When oxygen vacancy in amorphous indium–tin–zinc oxide (In:Sn:Zn atomic ratio 4:1:1) is calculated with HISS (remark: a learned potential made the glass; not checked against measurements; some of its traps are shallow in r2SCAN, and may ionise in a larger cell; leaves out sites that trap nothing; at some sites another trap is over 1 eV lower), the σ of ε(+2/0) over sites is 0.46 eV, the σ[ε(+2/0)] over sites, any downhill hops included for each charge state is 0.40 eV and the standard deviation among sites of the +2/0 charge transition level, both charge states confined to one site is 0.36 eV. When Si–O bond scission in aqueous Si(OH)₃-OSi(OH)F₂, a molecular model of SiO₂, by H2O with the aid of H₃PO₄ (3 extra explicit H2O, [etchant] = 1 M, associative pathway) is calculated with ωB97M-V/C-PCM//B3LYP-D4 (remark: this method missed its lab check), the log10 of the Eyring rate constant per bond (s⁻¹) at 25 °C and 1 M etchant is -1.1. We ran r2SCAN+rVV10 on the reaction Ga-O + HF → Ga-F + H-O of one molecule with one Ga-O bond in Ga₂O₃ in the amorphous state (breaking one 1.84 Å bond, chosen for its low saddle-point energy, between an attacked Ga with 4 O ligands and a leaving O linking 3 Ga at 94° and 118° to the bond) (remark: not checked against measurements; a learned potential made the glass; the search is unsure in glasses with a metal) and found that its reactant complex energy with respect to the isolated molecule and the empty glass is -0.52 eV. When P on C's site at the C core of the basal 90° Shockley partial in SiC [P63mc] (4H polytype, Burgers vector 1/3⟨1-100⟩, line along ⟨11-20⟩, glide plane (0001), core structure: glide set, with the double-period reconstruction, one defect per 12.3 Å of line) is calculated with DFT-r2SCAN (remark: not checked against measurements), the core-site defect level (+1/-1) above bulk Ev is 2.14 eV. We ran HSE06-D3(BJ)//r2SCAN+rVV10 on the reaction O-AlEt2* + H2O → O-AlEt(OH)* + C2H6 (co-reactant's ligand exchange; following O-H* + AlEt3 → O-AlEt2* + C2H6; the grafted Al is bonded to two O of the surface) on hydroxylated monoclinic HfO2(001), with 7.6 bridging OH per nm² (1.06 nm² cell) and found that its calculated E_LUMO − E_HOMO of the thin slab before the step (surface states counted) is 4.21 eV, its pre-reaction HOMO level of the slab relative to E_vac is -6.37 eV, its lowest unoccupied energy level of the starting slab with respect to vacuum is -2.17 eV, its calculated thin-slab band gap including surface states at the transition state is 5.33 eV, its calculated final-state band gap Eg of the thin slab (with surface states, without any gas-phase product) is 5.17 eV and its E_HOMO (slab, vs. vacuum, after reaction, any gas product removed) is -7.06 eV. When a pair made of nitrogen at the oxygen position and aluminum at the hafnium position (N_{O}–Al_{Hf}) in HfZrO₄ [Pc] (polar orthorhombic phase, Hf and Zr in alternate (001) planes, charge +1, spin 1/2, on the O site with 2 Hf and 1 Zr at a mean 2.11 Å, about C1 symmetry, nucleus: O with 1 Al at 1.92 Å and 2 Zr at 2.05 to 2.14 Å, 2.66 Å from the atom with the most spin) is calculated with PBEsol on HSE06 geometries, the a_iso(¹⁷O) is -4.80 MHz, the anisotropic part b of the ¹⁷O hyperfine interaction (A∥ = a_iso + 2b) is -3.92 MHz, the CQ(¹⁷O) is 1.52 MHz and the Voronoi spin population of the atom is 0.024 electrons. When the gas-phase formation of Rh(CH₃)(CO)₄ and InH(CH₃)₂ from RhH(CO)₄ and In(CH₃)₃ via ligand exchange is calculated with transition-state theory with Eckart tunneling on PBE0-D3(BJ)//ωB97X-D3(BJ) (remark: not checked against measurements; a far lower saddle may exist), the log10 of the high-pressure-limit rate constant (cm³ molecule⁻¹ s⁻¹) at 100 °C is -40.0, the log10 of the high-pressure-limit rate constant (cm³ molecule⁻¹ s⁻¹) at 200 °C is -34.8, the log10 of the high-pressure-limit rate constant (cm³ molecule⁻¹ s⁻¹) at 300 °C is -31.4 and the log10 of the high-pressure-limit rate constant (cm³ molecule⁻¹ s⁻¹) at 400 °C is -29.0. We ran DFT-r2SCAN on interstitial H near the interface of Hf0.5Zr0.5O2/SiO2 on Si(001) (0.6 Å into the amorphous SiO2 from interface 2, the first interface of SiO2 with Hf0.5Zr0.5O2, bonded to 1 O at charge +1, bonded to 1 Hf at charge -1) (remark: one site in one model; shallow levels aren't counted; its depth differs with its charge) and found that its stable charge state q for EF = EV (Si) is 1 e and its stable charge state with the Fermi level at the conduction band minimum of Si is -1 e. We ran DFT-r2SCAN on Zn₂SnO₄ (P₄₁₂₂) with Sb replacing 25% of the Sn atoms, i.e. 3.1×10²¹ Sb atoms per cm³ (without spin-orbit coupling, periodic arrangement of neutral dopant atoms, undoped bulk r2SCAN cell dimensions) (remark: not checked against measurements) and found that its Fermi energy measured from the bottom of the conduction band is 1.784 eV. When the gas-phase dissociation Zr(tBu)(OMe)3 → Zr(OMe)3 + tBu is calculated with ωB97M-V//ωB97X-D3(BJ) (remark: not checked against measurements), the bond cleavage energy at 0 K is 2.60 eV. When thermal ALD of Cu on Cu(111) from Cu(hfac)(cod), then O2, then NH3 (doses: 10 Pa for 2 s then 100 Pa for 10 s then 100 Pa for 10 s, with 5 s purges, cod: 1,5-cyclooctadiene, hfac: hexafluoroacetylacetonate) is calculated with a mean-field microkinetic model on rev-vdW-DF2 (worse than guessing on published processes) (remark: this model missed its lab check; the precursor already loosens a ligand as it lands; the model has no sink for the precursor's carbon, so any that stays limits growth; saturation is unsure, as dense layers rebuild the surface; the precursor may go on decomposing, so the real window may end far lower; the film may be impure), the minimum temperature of the ALD window, scanned from 50 to 400 °C is 350 °C. We ran DFT-r2SCAN on an O atom (bonded to 3 Hf at 2.03 to 2.29 Å; 3.3 Å from the defect's centre; 4.4 Å into the amorphous HfO2 from the electrode's outer plane) at interstitial O (1.8 Å into the amorphous HfO2 from the electrode's outer plane) in a stack of amorphous HfO2 between Ti3AlC(001) electrodes (remark: one small model of the interface; the stack's own moments are left out) and found that its ground-state Bader charge of O is -1.36 e and its electron accumulation on the atom upon its core ionization, counted over bands within approx. 1 eV of the Fermi level is 0.00. When a Ga atom (bonded to 4 O; to 5 O without the defect; 2.89 Å from the defect) at interstitial H (charge -1; as a hydroxyl; nearest metals In at 2.8 Å, In at 2.9 Å, Ga at 2.9 Å, In at 3.0 Å and In at 3.1 Å) in amorphous In-Ga mixed oxide with a molar In-to-Ga ratio of 2:1 is calculated with HSE06 on r2SCAN geometries (remark: such values missed their lab check; a learned potential made the glass; metals trap two of the electrons, and in HSE06 such forms are almost never as stable as charge +1; includes a lasting rearrangement of the glass; the sign means little, as η is near 1), the NQCC C_Q for Ga-71 is -11.2 MHz. When a shorted capacitor of polar (Pca21) Hf0.5Zr0.5O2 (111) between Pt(111) electrodes (6 cation planes thick, ordered alloy, fcc Pt strained to fit the film, abrupt single-domain model, polarization counted from cubic fluorite, with 1/2 O removed for each outermost cation at its top interface, at the top electrode) is calculated with TASK on r2SCAN+rVV10 geometries (remark: the same calculation in r2SCAN+rVV10 missed its lab check; an electrode reconstructed; includes any change in the interface's bonding), the electron barrier with polarization pointing away from the electrode minus that with it pointing toward the electrode is -0.05 eV. We ran DD-RSH-CAM on interstitial Mn in luzonite Ga3AlAs4 [P-43m] (an ordered alloy) and found that its nearest-neighbor Mn-As distance (charge state +2) is 2.54 Å, its nearest-neighbor Mn-As distance (charge state +1) is 2.53 Å and its nearest-neighbor Mn-As distance (charge state 0) is 2.54 Å. When an O atom (neighbours Ga at 1.83 Å (which has 4 O), Ga at 1.99 Å (5 O), Zn at 2.05 Å (4 O), Zn at 2.43 Å (5 O)) in amorphous Ga-Zn mixed oxide with a molar Ga-to-Zn ratio of 1:2 (defect-free quenched configuration #6, spectral broadening 1 eV, measured ZnO peak used as the energy calibration standard) is calculated with LAK with a full core hole on r2SCAN geometries (remark: such values missed their lab check; a learned potential made the glass), the O K-edge onset energy (σ = 0.25 Mb) is 532.04 eV, the O K-edge XAS centroid (528–548 eV) is 538.64 eV, the 1st peak energy in O K-XANES (of 2 peaks) is 535.4 eV and the position of the 2nd of 2 oxygen K-edge absorption peaks is 542.3 eV. When a single Cl adatom on bare CoSi2(111), ending in a Si-Co-Si trilayer is calculated with RPBE (remark: the same calculation in r2SCAN+rVV10 missed its lab check on barriers), the lowest-barrier direction's hop activation energy is 0.179 eV. We ran PBEsol ΔSCF on r2SCAN+rVV10 geometries on a C atom (in CH3; bonded to 3 H, and to 3 Co of the surface) of reacted SiMe3(NHSiMe3) (split into C5H16NSi2 (on Co) and CH3 (on Co)) on bare Co(0001) (coverage 0.68 per nm²) (remark: not checked against measurements; other products may be lower) and found that its core-level C 1s binding-energy shift (relative to C bonded to 3 H and Si in gaseous SiMe3(NHSiMe3), after adding the adsorbate-free surface's work function) is -0.56 eV. When a free-standing 0.62 nm thick (110) film of CoSi [P2₁3] (12 atomic layers, Si-terminated on both faces and cut 0.58 Å above the next Co/Si layer, ordered F adlayer of 3.7 atoms/nm² on the top face, 300 K, current along [001]) is calculated with RPBE on rescaled r2SCAN geometries (remark: not checked against measurements; functionals differ widely on its moments), the ballistic-limit G/W is 2.17 G₀/nm, the area-normalized ballistic conductance is 0.267 ×10¹⁵ S/m², the ratio of ballistic conductance per cross-sectional area to that of the bulk is 3.54, the fraction of bulk conductivity at the same constant scattering time is 3.38, the majority-spin ballistic conductance fraction G_maj/(G_maj + G_min) is 66 % and the G_bal/G_bal,clean along the same crystal direction is 0.749. We ran binary-encounter-Bethe (BEB) theory on G0W0 levels//ωB97X-D3(BJ) on gaseous Hf(NMe2)2(NEtMe) (name: bis(dimethylamido)(ethylmethylamido)hafnium) (remark: not checked against measurements) and found that its Maxwellian electron-impact ionization rate coefficient at Te = 2 eV is 3.1e-15 m³/s, its Maxwellian electron-impact ionization rate coefficient at Te = 3 eV is 1.4e-14 m³/s, its Maxwellian electron-impact ionization rate coefficient at Te = 5 eV is 6.5e-14 m³/s and its Maxwellian electron-impact ionization rate coefficient at Te = 10 eV is 2.8e-13 m³/s. We ran RPBE//rev-vdW-DF2 on the reaction Al(N(CH3)2)3* → Al(N(CH3)2)2* + N(CH3)2* on Al-terminated θ-CuAl2(001) precovered with 2.2 hfac per nm² (1.83 nm² cell, hfac: hexafluoroacetylacetonate) (remark: the layer has a lower arrangement that the search missed; the surface itself rearranges; the layer rearranges into a higher form than its reference, and a lower one may exist; the search may have missed a lower arrangement of the layer; it binds differently on the clean surface) and found that its ΔEa,app (covered − clean), with gas-phase reference states is 3.89 eV. We ran ωB97M-V/SMD//B3LYP-D4 on the aqueous reaction CH3C(O)OOH + SiH3(NH2) → CH3COOH + SiH2(OH)(NH2) (undissociated molecules at 1 mol/L in pure water, no explicit solvent) (remark: checked against only a few measurements) and found that its Gibbs free energy change for the reaction at 25 °C is -442.9 kJ mol⁻¹ and its electronic reaction energy is -449.8 kJ mol⁻¹. When an ordered monolayer of the amine C6H7N (R-NH2 → RNH2*, R = phenyl) on clean Ti(0001) (3.85 molecules/nm², 2 per cell) is calculated with rev-vdW-DF2 (remark: this kind of calculation missed its lab check; r2SCAN+rVV10's magnetism here may be an artefact; such tilts were far too large; not every molecule is bonded to the surface; a ring has leant over, and binds through its carbons; without spin, though the layer may be magnetic), the average chain tilt angle with respect to the surface normal is 81.5 degrees. We ran DFT-r2SCAN on an O atom (neighbours Ga at 1.86 Å (which has 5 O), In at 2.07 Å (4 O), In at 2.16 Å (5 O); 2.78 Å from the defect) at an O vacancy (charge 0; the missing O was bonded to 3 In and 1 Ga; nearest metals Ga at 1.6 Å, In at 2.1 Å, In at 2.3 Å, In at 2.6 Å and In at 3.2 Å) in amorphous In-Ga mixed oxide with a molar In-to-Ga ratio of 1:1 (remark: such values missed their lab check; a learned potential made the glass) and found that its ¹⁷O QCC (C_Q) is 4.98 MHz and its asymmetry parameter η of the electric field gradient tensor is 0.86. When the etch step (*Si)3Si(CH3) + HCl(g) → (*Si)3SiCl + CH4(g) (HCl replacing CH3) on Si(111) surface with each topmost Si atom capped by a single CH₃ (simulation cell of 1.15 nm²) is calculated with transition-state theory on rev-vdW-DF2//r2SCAN+rVV10 (remark: r2SCAN+rVV10 missed its lab check on barriers; a lower path may exist), the log10(r/s⁻¹) for barrier crossing per vacant site from the gas at 1 Torr and 25 °C is -29.8, the log10(r/s⁻¹) for barrier crossing per vacant site from the gas at 1 Torr and 250 °C is -15.4, the log10(r/s⁻¹) for barrier crossing per vacant site from the gas at 1 Torr and 600 °C is -7.7 and the decadic logarithm of the barrier-crossing rate constant in s⁻¹ from the adsorbed state at 25 °C is -22.9. We ran LC-ωPBE-D3(BJ)/SMD//B3LYP-D4 with no outer waters on the uptake of one C₆H₆O₃ molecule by [TaO(OH)₃(H₂O)₂](aq) to produce [Ta(C₆H₅O₃)(OH)₄](aq) with loss of 2 H₂O (ligand, in any protonation state: maltolate) (remark: not checked against measurements, and ωB97M-V/SMD's mean absolute error on binding constants is 9.3 log units) and found that its logarithm of the equilibrium constant (log_10 K) at 25 °C is 10.1. When osmium at the zinc position (Os_{Zn}) in wurtzite ZnO (spin state with total moment 2 μB for defect charge +2 and 3 μB for defect charge +1, metastable form of the defect at charge +2) is calculated with HISS + one-dimensional multiphonon theory with HSE06 coupling (remark: a lower electronic state was found; the spin is unsure; from an extrapolated curve; other routes probably dominate; near or past the s-wave limit, so it only shows fast capture; such values missed their lab check badly, and real capture can be far faster), the direct nonradiative multiphonon electron capture cross section at T = 300 K, initial charge state +2 is 5.9e-13 cm². When an O atom (bonded to 2 In and 2 Zn; 2.93 Å from the defect) at interstitial H (charge +1; as a hydroxyl; nearest metals Zn at 2.4 Å, Zn at 2.5 Å, Zn at 2.5 Å, In at 2.8 Å and Zn at 2.9 Å) in amorphous In-Zn mixed oxide with a molar In-to-Zn ratio of 2:1 is calculated with DFT-r2SCAN (remark: not checked against measurements; a learned potential made the glass; without the cell's charged background, about 0.2 eV higher per unit of positive charge; with the core hole its sign may differ), the O 1s XPS binding energy shift (initial-state approximation) referenced to the mean of all O sites in the defect-free film is -0.02 eV and the initial-state O 1s core-level binding energy shift relative to the same atom in the defect-free structure is 0.15 eV. When the reaction Rh(CH2CHCHCH2)(Cp)* + H* → Rh(CH2CHCHCH2)* + CpH* on Rh(100) is calculated with rev-vdW-DF2 (remark: this method puts whole depositions too far uphill; an adsorbate's ring lies on the surface, and has nearly left its metal), the reaction energy for separately adsorbed reactants and products is -0.03 eV. When gaseous SeH(OSiMe3) (name: hydrido(trimethylsiloxo)selenium) is calculated with binary-encounter-Bethe (BEB) theory on G0W0 levels//ωB97X-D3(BJ) (remark: this method missed its lab check), the peak electron-impact TICS is 19.1 Å². When an H atom (neighbours Ga at 1.67 Å (which has 3 O), Ga at 1.90 Å (2 O); nearest O at 2.66 and 2.75 Å) at an O vacancy holding one H (charge 0; as H on metal; the missing O was bonded to 2 Ga and 1 Zn; nearest metals Ga at 2.1 Å, Ga at 2.5 Å, Zn at 2.7 Å, Ga at 3.4 Å and In at 3.4 Å) in amorphous InGaZnO₄ with a low mass density of 5.24 g cm⁻³ is calculated with HSE06 on r2SCAN geometries (remark: not checked against measurements; a learned potential made the glass; this form is never the stable one in HSE06), the isotropic part of the ¹H hyperfine tensor is 44.5 MHz, the ¹H hyperfine coupling tensor principal component (smallest in magnitude) is 36.6 MHz, the principal hyperfine parameter Aii of ¹H (second largest in magnitude) is 38.1 MHz and the principal hyperfine parameter Aii of ¹H (largest in magnitude) is 58.9 MHz. When monoclinic (P21/c) HfO2 with Y on 12.5% of the cation sites and compensating vacancies on 3.12% of the O sites (clamped to the polar phase's (001) plane at +2% biaxial strain, in its own lowest orientation, one quasi-random Hf28Y4O62 cell) is calculated with r2SCAN+rVV10 (remark: not checked against measurements), the total energy relative to the ferroelectric orthorhombic (Pca2_1) film is -50.5 meV per formula unit.